1. surface reaction CH<sub>3</sub>CH<sub>2</sub>OH_ads → CH<sub>3</sub>CH<sub>2</sub>O_ads + H_ads on Mo(110) with 4.5 × 10¹⁴ cm⁻² of preadsorbed N(CH<sub>3</sub>)<sub>2</sub>, slab area 1.12 × 10⁻¹⁴ cm² per cell: harmonic transition-state theory on optB88-vdW//rev-vdW-DF2 (remark: the same calculation in rev-vdW-DF2 missed its lab check on clean surfaces' barriers; the layer rearranges into a higher form than its reference, and a lower one may exist; any barrier to entering the layer is left out) log10 of the reaction probability per collision from the gas (300 °C, if the layer doesn't block it) -1.2
2. surface reaction CH<sub>3</sub>CH(CH<sub>3</sub>)OH_ads → CH<sub>3</sub>CH(CH<sub>2</sub>)OH_ads + H_ads on Ru(0001) with 9.8 × 10¹⁴ cm⁻² of preadsorbed CO, slab area 1.02 × 10⁻¹⁴ cm² per cell: harmonic transition-state theory on RPBE//rev-vdW-DF2 (remark: any barrier to entering the layer is left out; may be too fast, as any rise to the separated fragments isn't counted) log10 of the reaction probability per collision from the gas (300 °C, if the layer doesn't block it) -21.9
3. reaction Ir(C2H4)2(acac)* → Ir(C2H4)2* + acac* on Ir(111) precovered with 11.2 Al per nm², 1.61 nm² cell, acac: acetylacetonate: harmonic transition-state theory on rev-vdW-DF2 (remark: this method missed its lab check on clean surfaces' barriers; the surface itself rearranges; the search may have missed a lower arrangement of the layer; DFT didn't follow the whole path; may be too fast, as any rise to the separated fragments isn't counted) log10 of the reaction probability per collision from the gas (300 °C) 0.0
4. surface reaction RhCl(CO)<sub>2</sub>_ads → Rh(CO)<sub>2</sub>_ads + Cl_ads on Rh(211) with 7.5 × 10¹⁴ cm⁻² of preadsorbed CH<sub>3</sub>, slab area 1.07 × 10⁻¹⁴ cm² per cell: harmonic transition-state theory on rev-vdW-DF2 (remark: this method missed its lab check on clean surfaces' barriers; the barrier may be too high, as the path starts above the reactants' lowest state; the saddle has no imaginary mode on a rigid slab; may be too fast, as any rise to the separated fragments isn't counted) log10 of the reaction probability per collision from the gas (300 °C, if the layer doesn't block it) 0.0